{"compound": "Ba2MgSn6", "space_group": "P-3m1", "system": "(10-10) surface, 18.0 Å film", "method": "PBEsol", "remark": "doubtful", "mean density of states in a window of roughly ±0.2 eV centred on EF [states/eV per atom]": 0.370}
{"compound": "intermetallic Y₄CuZn₂Ga(11-20) surface", "space_group": "R-3m", "system": "slab thickness = 7.4 Å", "method": "r2SCAN", "mean density of states in a window of roughly ±0.2 eV centred on EF [states/eV per atom]": 0.810}
{"compound": "intermetallic CaAg₂Zn₂", "space_group": "I4/mmm", "method": "r2SCAN+D3(BJ)", "mean density of states in a window of roughly ±0.2 eV centred on EF [states/eV per atom]": 0.412}
{"compound": "Sc6SiSe5", "space_group": "C2/m", "system": "(010) surface, 11.5 Å film", "method": "PBEsol", "mean density of states in a window of roughly ±0.2 eV centred on EF [states/eV per atom]": 0.606}
{"compound": "intermetallic VCr₂Mn₃(101) surface", "space_group": "P4/mmm", "system": "slab thickness = 8.0 Å", "method": "r2SCAN+rVV10", "mean density of states in a window of roughly ±0.2 eV centred on EF [states/eV per atom]": 0.958}
{"compound": "intermetallic TiIr₈(110) surface", "space_group": "I4/mmm", "system": "slab thickness = 23.0 Å", "method": "LDA", "mean density of states in a window of roughly ±0.2 eV centred on EF [states/eV per atom]": 1.122}
{"compound": "intermetallic Fe₄CoPd₂Ni(110) surface", "space_group": "P4mm", "system": "slab thickness = 9.4 Å", "method": "PBEsol", "mean density of states in a window of roughly ±0.2 eV centred on EF [states/eV per atom]": 0.895, "spin polarization near the Fermi level [%]": -64.51, "highest spin magnetic moment among all atomic sites [μ_B]": 3.167}
{"compound": "intermetallic Pt₂CuZn", "space_group": "I4/mmm", "method": "r2SCAN", "mean density of states in a window of roughly ±0.2 eV centred on EF [states/eV per atom]": 0.337, "mean magnitude of the group velocity on the Fermi surface [10⁵ m/s]": 8.380}
{"compound": "intermetallic Ag₂Al(010) surface", "space_group": "P2₁/m", "system": "slab thickness = 6.0 Å", "method": "PBEsol", "mean density of states in a window of roughly ±0.2 eV centred on EF [states/eV per atom]": 0.305}
{"compound": "intermetallic MoNiCu", "space_group": "P-6m2", "method": "PBEsol", "mean density of states in a window of roughly ±0.2 eV centred on EF [states/eV per atom]": 0.405, "mean magnitude of the group velocity on the Fermi surface [10⁵ m/s]": 4.430, "arithmetic mean of the Voigt and Reuss shear moduli [GPa]": 110.5, "Hill-averaged Young's modulus [GPa]": 287.5, "C11 [GPa]": 414.5, "C12 [GPa]": 170.8}
{"compound": "intermetallic SrIn₅(11-20) surface", "space_group": "P6/mmm", "system": "slab thickness = 10.3 Å", "method": "HISS", "remark": "doubtful", "mean density of states in a window of roughly ±0.2 eV centred on EF [states/eV per atom]": 0.385}
{"compound": "scandium manganese ruthenium silicide ScMnRuSi₂", "space_group": "I-4m2", "system": "(100)-oriented surface, slab thickness = 3.9 Å", "method": "PBEsol", "mean density of states in a window of roughly ±0.2 eV centred on EF [states/eV per atom]": 0.766, "spin polarization near the Fermi level [%]": -26.47, "highest spin magnetic moment among all atomic sites [μ_B]": 3.073}
{"compound": "intermetallic La₅Ag₄Cu(110) surface", "space_group": "P4/mmm", "system": "slab thickness = 7.8 Å", "method": "HSE06", "mean density of states in a window of roughly ±0.2 eV centred on EF [states/eV per atom]": 0.789}
{"compound": "intermetallic MnFeNi₂(11-20) surface", "space_group": "R3m", "system": "slab thickness = 4.9 Å", "method": "r2SCAN", "mean density of states in a window of roughly ±0.2 eV centred on EF [states/eV per atom]": 0.691, "spin polarization near the Fermi level [%]": -46.38, "highest spin magnetic moment among all atomic sites [μ_B]": 4.133}
{"compound": "Ni8Sb", "space_group": "I4/mmm", "system": "(101) surface, 12.9 Å film", "method": "GAM", "mean density of states in a window of roughly ±0.2 eV centred on EF [states/eV per atom]": 1.520, "spin polarization near the Fermi level [%]": -66.33, "highest spin magnetic moment among all atomic sites [μ_B]": 0.578}
{"compound": "tantalum selenide Ta₂Se₃", "space_group": "P2₁/m", "method": "LDA", "mean density of states in a window of roughly ±0.2 eV centred on EF [states/eV per atom]": 0.434}
{"compound": "intermetallic Fe₅Ir(010) surface", "space_group": "Cmmm", "system": "slab thickness = 4.3 Å", "method": "PBEsol", "mean density of states in a window of roughly ±0.2 eV centred on EF [states/eV per atom]": 1.387, "spin polarization near the Fermi level [%]": -73.24, "highest spin magnetic moment among all atomic sites [μ_B]": 3.011}
{"compound": "Sc₆Se₅S(010) surface", "space_group": "C2/m", "system": "slab thickness = 17.1 Å", "method": "PBEsol", "mean density of states in a window of roughly ±0.2 eV centred on EF [states/eV per atom]": 0.346}
{"compound": "intermetallic Pd₅Ag₃(110) surface", "space_group": "Fmmm", "system": "slab thickness = 4.5 Å", "method": "PBEsol", "mean density of states in a window of roughly ±0.2 eV centred on EF [states/eV per atom]": 0.998}
{"compound": "TiTaNiAu", "space_group": "P4mm", "system": "(110) surface, 6.7 Å film", "method": "r2SCAN+rVV10", "mean density of states in a window of roughly ±0.2 eV centred on EF [states/eV per atom]": 0.795}
{"compound": "indium telluride In₂Te", "system": "thin film exposing the (100) face, approximately 9 Å thick, with Ag on the outermost In sites", "method": "HSE06", "mean density of states in a window of roughly ±0.2 eV centred on EF [states/eV per atom]": 0.302}
{"compound": "SrAg₂SbAs(100) surface", "space_group": "P4/nmm", "system": "slab thickness = 9.2 Å", "method": "r2SCAN", "mean density of states in a window of roughly ±0.2 eV centred on EF [states/eV per atom]": 0.526}
{"compound": "intermetallic Ta₄Rh₅", "system": "thin film exposing the (100) face, roughly 8 Å in thickness, corresponding to a {110} face of the cubic parent", "method": "MS-PBEl", "mean density of states in a window of roughly ±0.2 eV centred on EF [states/eV per atom]": 0.836}
{"compound": "intermetallic TaIr₅(010) surface", "space_group": "Cmmm", "system": "slab thickness = 5.8 Å", "method": "WC", "mean density of states in a window of roughly ±0.2 eV centred on EF [states/eV per atom]": 0.949}